First-principles data

Q: What does LDA give for wurtzite GaN with Sr on 8.33% of the cation sites and Ti on 8.33% of the cation sites (stress-free, one quasi-random Ga40Sr4Ti4N48 cell, single domain) (remark: the same calculation in r2SCAN+rVV10 missed its lab check)?
A: The piezoelectric charge coefficient (d33) is 4.3 pm/V, the piezoelectric charge coefficient (d31) is -2.0 pm/V, the piezoelectric charge coefficient (d15) is -4.4 pm/V and the thin-film piezoelectric coefficient d33,f along c, substrate-clamped is 2.93 pm/V.

Q: What does GGA-PBEsol give for layer-ordered yttrium-substituted HfO2 in the polar oIII phase (Pca2_1, 12.5 cat.% dopant filling consecutive cation planes in turn normal to a, compensated by V_O on 3.12% of the O sublattice) (stress-free, Hf28Y4O62 cell, single domain, axis 1 the long one and 3 along the polarization as counted from fluorite) (remark: not checked against measurements)?
A: The piezoelectric charge coefficient (d33) is -2.1 pm/V, the piezoelectric charge coefficient (d31) is 0.3 pm/V, the piezoelectric charge coefficient (d32) is -2.7 pm/V, the piezoelectric charge coefficient (d15) is -0.5 pm/V, the piezoelectric charge coefficient (d24) is 10.7 pm/V and the thin-film piezoelectric coefficient d33,f along c, substrate-clamped is -2.85 pm/V.